DFT results

| formula | space group | theory | volume [Å³ per atom] |
|---|---|---|---|
| Zr₂MnZn₃ | R3̄m | PBEsol | 16 |